According to PBEsol, nickel monoaluminide in Pm-3m, No. 221 (pure shear stress on the (112) plane in the [-1-11] direction) has a true shear stress (at 21% shear strain) of 6.03 GPa, a true shear stress (at 24.5% shear strain) of 6.72 GPa, a true shear stress (at 28% shear strain) of 7.21 GPa, a true shear stress (at 31.5% shear strain) of 7.82 GPa, a true shear stress (at 35% shear strain) of 8.05 GPa and a true shear stress (at 38.5% shear strain) of 8.33 GPa.
According to LAK + Boltzmann transport with a constant mean free path, Lu3Ge4 in Cmcm (r2SCAN structure, axes a < b < c) (remark: the same calculation in r2SCAN missed its lab check) has an ordinary weak-field Hall coefficient at 295 K (negative if electron-like) (field along a) of 1.88 ×10⁻¹⁰ m³/C, an ordinary weak-field Hall coefficient at 295 K (negative if electron-like) (field along b) of 10.1 ×10⁻¹⁰ m³/C, an ordinary weak-field Hall coefficient at 295 K (negative if electron-like) (field along c) of 5.87 ×10⁻¹⁰ m³/C and an ordinary weak-field Hall coefficient at 295 K (negative if electron-like) (averaged over directions) of 5.96 ×10⁻¹⁰ m³/C.
According to r2SCAN on r2SCAN+rVV10 geometries, a C atom (bonded to H, 2 C and Ru; C-C 1.43 Å, C-Ru 2.22 Å; one of 2 alike) of gaseous (2,4-dimethylpentadienyl)(ethylcyclopentadienyl)ruthenium (Ru(EtCp)(dmpd)) (isolated molecule) has a Bader charge of C (ground state) of -0.15 e and a Bader charge of C (with the core hole, counting its charge) of -1.23 e.
At the transition-state theory on ωB97M-V//r2SCAN+rVV10 level, the reaction H* + H* → H2(g) (recombinative desorption) at the two atoms of one dimer (Si-H and Si-H) on Si(001)-(2×1)-H surface with the in-plane lattice strained −1.5% from its unstrained value (2.29 nm² slab cell) (remark: r2SCAN+rVV10 missed its lab check on barriers) shows a log10 of the rate constant of crossing the barrier in s⁻¹ (400 °C) of -8.0, a log10 of the rate constant of crossing the barrier in s⁻¹ (600 °C) of -3.1, a log10 of the rate constant of crossing the barrier in s⁻¹ (800 °C) of 0.0 and a log10 of the rate constant of crossing the barrier in s⁻¹ (1000 °C) of 2.1.
At the PBEsol level, niobium trisulfide-HP (r2SCAN-optimized geometry with lattice parameters b < a < c) (remark: without dispersion, so weakly bound layers or chains may lie too far apart) shows a mean Fermi velocity of 4.57 ×10⁵ m/s.
According to scalar-relativistic CCSD(T), an isolated system of one neutral aluminum atom and one neutral lanthanum atom (lowest-energy state found, with respect to the isolated atoms) (remark: not checked against measurements) has an interaction energy (0.25 Å apart) of 7734.4 eV, an interaction energy (0.3 Å apart) of 5147.0 eV, an interaction energy (0.4 Å apart) of 2460.8 eV, an interaction energy (0.45 Å apart) of 1776.4 eV, an interaction energy (0.5 Å apart) of 1324.7 eV and an interaction energy (0.6 Å apart) of 784.1 eV.
At the r²SCAN level, an In atom (with a share of the trapped electrons; neighbours O at 2.12, 2.32, 2.37, 2.42 and 2.51 Å; nearest metal In at 2.93 Å; 1.87 Å from the defect) at an O vacancy holding one H (charge -1; as H on metal; the missing O was bonded to 3 In; nearest metals In at 1.7 Å, In at 1.9 Å, In at 2.4 Å, Ga at 3.4 Å and In at 3.4 Å) in indium gallium oxide (amorphous, 1 In per 1 Ga) (remark: such values missed their lab check, which had only other elements; a learned potential made the glass; metals trap two of the electrons, and in HSE06 such forms are almost never as stable as charge +1) shows a quadrupole coupling C_Q of ¹¹⁵In of -294 MHz and a field-gradient asymmetry η of 0.30.
At the r²SCAN level, interstitial C at the metastable form of the coincidence interface of NiAl(110) with N-terminated wurtzite AlN(000-1) (area per solute 0.93 nm², supercell with 8:11 surface cells, rotation angle 12.4°, in-plane strains in AlN of 3.7% and -2.7%) (remark: not checked against measurements; an idealized interface, with no sites tried inside the AlN; the clean interface may be only metastable; the conductor would break within itself first; the fracture surfaces are metastable) shows a free-surface segregation energy from an interstitial site in bulk NiAl (negative if bound) (solute on the NiAl fracture surface) of -2.23 eV.
According to r2SCAN+rVV10//rev-vdW-DF2, CH3CH2CH3/TaSi2(10-12) (Si-terminated) (remark: the same calculation in rev-vdW-DF2 missed its lab check on binding energies) has a harmonic free energy of adsorption at 10 Pa (200 °C) of 0.73 eV, a harmonic free energy of adsorption at 10 Pa (300 °C) of 0.93 eV and a harmonic free energy of adsorption at 10 Pa (400 °C) of 1.13 eV.
At the r2SCAN + T-matrix and Boltzmann transport level, Fe on In's site in zinc-blende InP in F-43m (charge -1, 4 unpaired electrons, no free-carrier scattering, 1e20 defects/cm³) (remark: this method missed its lab check on dopants that give free carriers; the defect's scattering is probably a little low; leaves out scattering by the defect's spin or reorientation) shows a lattice thermal conductivity at 200 K of 50.5 W/(m K), a lattice thermal conductivity at 400 K of 27.2 W/(m K) and a lattice thermal conductivity at 600 K of 17.7 W/(m K).
According to LC-ωPBE-D3(BJ)/SMD//B3LYP-D4, the aqueous cleavage of the Ge-O bond of Ge(GeH3)3-OGeH3 (a cluster model of germanium's native oxide) by water (3 further explicit waters, in pure water, direct path with no adduct) (remark: this method missed its lab check) has a Gibbs energy barrier at 25 °C (largest rise from the reactants or any minimum reached first) of 99.7 kJ/mol and a log10 of the Eyring rate per bond in s⁻¹ (25 °C, in pure water) of -4.7.
At the ωB97X-D3(BJ) level, gaseous RuCpMe(CO)2 (name: dicarbonyl(cyclopentadienyl)(methyl)ruthenium) shows a zero-point energy of 3.819 eV.
At the r²SCAN level, a Ga atom (bonded to 4 O at 1.82 to 1.89 Å) in amorphous InGaZnO4 of low density (4.75 g/cm³) (defect-free, quenched sample 2) (remark: such values missed their lab check; a learned potential made the glass) shows a quadrupole coupling C_Q of ⁷¹Ga of 16.4 MHz and a field-gradient asymmetry η of 0.74.
At the B2GP-PLYP-D3(BJ)//ωB97X-D3(BJ) level, the gas-phase dissociative ionization e⁻ + Ta(OMe)5 → Ta(OMe)4 + OCH3⁺ (rearranged) + 2 e⁻ (remark: not checked against measurements) shows a thermochemical threshold energy at 0 K of 11.73 eV.
At the transition-state theory on r2SCAN+rVV10 level, the reaction [C7H5O]* + Hf(NMe2)4 → NMe2* + [C7H5O]Hf(NMe2)3* (Hf(NMe2)4 = tetrakis(dimethylamido)hafnium) at a full inhibitor layer of benzaldehyde (bound by benzaldehyde → C7H5O* + ½ H2; 2.5 per nm²), less one molecule per cell, on Ru(0001) (clean surface) (cell footprint 1.57 nm², gas pressure set to 10 Pa) (remark: not checked against measurements; from a constrained structure, not a true saddle; the product can fall back, so it assumes a further step that takes 1 s; the true top may be higher; with estimated vibrations) shows a log10 of the net rate per site in s⁻¹, ignoring competing reactions (150 °C) of 4.1, a log10 of the net rate per site in s⁻¹, ignoring competing reactions (250 °C) of 0.4 and a log10 of the net rate per site in s⁻¹, ignoring competing reactions (350 °C) of -2.9.
According to r2SCAN+rVV10, a T-phase (P42/nmc) HfO2 (100) film with 8 layers of metal ions and vacuum on both sides (indexed to lattice parameters 3.6, 3.6 and 5.2 Å, clean slab with relaxed in-plane lattice vectors, areas of the bulk-truncated slab) (remark: not checked against measurements; the film left that phase as it relaxed, and what it became depends on the search) has a lower principal in-plane strain from the bulk's lattice (positive if tensile) of -5.80 %, a higher principal in-plane strain from the bulk's lattice (positive if tensile) of 4.17 % and an energy gained by relaxing the in-plane lattice of 142.3 meV per cation.
At the a mean-field microkinetic model on RPBE//rev-vdW-DF2 (worse than guessing on published processes) level, the three-pulse thermal ALD process for CoAl with CoH(PF3)4 first, AlI3 second and H2 third on Al- and Co-co-terminated CoAl(110) (doses: 10 Pa for 2 s then 100 Pa for 10 s then 100 Pa for 10 s, with 5 s purges) (remark: this model missed its lab check; growth from the precursor alone may be false; no growth of CoAl; that may be false, as this functional puts deposition too far uphill) shows a net Al growth per cycle (400 °C) of -0.028 atoms/nm² and a net Co growth per cycle (400 °C) of -0.028 atoms/nm².
At the PBEsol on r2SCAN+rVV10 geometries level, a free-standing (100) film of 2 cation layers cut from polar orthorhombic (Pca21) ZrO2 (polar axis c, with 2 H2O taken up on each face per 26 Å² cell) (remark: not checked against measurements; sensitive to the arrangement of H) shows a magnitude of the difference between its faces' vacuum levels of 0.00 eV.
At the transition-state theory with Eckart tunneling on PBE0-D3(BJ)//ωB97X-D3(BJ) level, the gas-phase oxidative addition Ir(acac)(cod) + HI → IrH(acac)(cod)I (acac: acetylacetonate, cod: 1,5-cyclooctadiene) (remark: the same calculation in ωB97M-V missed its lab check on rates; overstated, as the saddle lies below the reactants; may be far slower at low pressure) shows a log10 of the rate constant in cm³ molecule⁻¹ s⁻¹ (100 °C, high-pressure limit) of -10.7, a log10 of the rate constant in cm³ molecule⁻¹ s⁻¹ (200 °C, high-pressure limit) of -11.5, a log10 of the rate constant in cm³ molecule⁻¹ s⁻¹ (300 °C, high-pressure limit) of -12.0 and a log10 of the rate constant in cm³ molecule⁻¹ s⁻¹ (400 °C, high-pressure limit) of -12.3.
According to ωB97M-V//r2SCAN+rVV10 with a CCSD(T) cluster correction, the reaction Ge2H6(g) + H* → GeH3* + GeH4(g) (exchange with a surface group; the molecule's Ge atom gives one of its own H atoms to the leaving group, and takes the surface's) at a surface Si atom on H-covered Si(001)-2×1, with one C atom just under the site (2.36 nm² slab cell) (remark: not checked against measurements) has an adsorption energy before reaction (negative if bound) of -0.47 eV, a reaction energy (from the separated reactants to the separated products) of -0.15 eV, a reaction energy (from the separated reactants to the adsorbed products, before desorption) of -0.36 eV and a desorption energy of the gaseous product of 0.21 eV.
At the B2GP-PLYP-D3(BJ)//ωB97X-D3(BJ) level, the gas-phase dissociative ionization e⁻ + InMe2Br → InMe2 + Br⁺ + 2 e⁻ (remark: not checked against measurements) shows a thermochemical threshold energy at 0 K of 15.48 eV.
According to r²SCAN, monoclinic β-Ga2O3 (C2/m) with 8.33% of the Ga atoms replaced by Nb (3.2×10²¹ cm⁻³) (uncharged dopants in a regular array, each next to 6 oxygen atoms, r2SCAN lattice as before doping, mirror-only site symmetry, SOC ignored) (remark: not checked against measurements; dopant states pin the Fermi level, so the carrier count is an estimate) has a mean energy of the second-lowest majority-spin Nb d level in the conduction band (above the valence band edge) of 3.96 eV, a bottom of the second-lowest majority-spin Nb d level in the conduction band (above the valence band edge) of 3.78 eV, a top of the second-lowest majority-spin Nb d level in the conduction band (above the valence band edge) of 4.03 eV, a filling of the second-lowest majority-spin Nb d level in the conduction band of 82 % and a share on Nb of the second-lowest majority-spin Nb d level in the conduction band of 78 %.
At the r²SCAN level, an In atom (bonded to 6 O; 3.47 Å from the defect) at an O vacancy (charge 0; the missing O was bonded to 1 In, 1 Ga and 1 Zn; nearest metals Ga at 1.4 Å, In at 1.8 Å, Zn at 2.5 Å, In at 3.5 Å and In at 3.5 Å) in amorphous phase of In-Ga-Zn-O with 1:1:4 cation stoichiometry (remark: such values missed their lab check, which had only other elements; a learned potential made the glass) shows a quadrupole coupling C_Q of ¹¹⁵In of 110 MHz and a field-gradient asymmetry η of 0.57.
At the rev-vdW-DF2 with HSE06 band edges level, a molybdenum dopant on an arsenic site in arsenic selenide in C2/m, No. 12 (4i Wyckoff site, 6 Se neighbours, mean distance 2.68 Å, chemical potentials set to the elemental phases) (remark: not checked against measurements) shows a formation energy with Fermi level in mid gap of -0.06 eV and a most stable charge with Fermi level in mid gap of 1 e.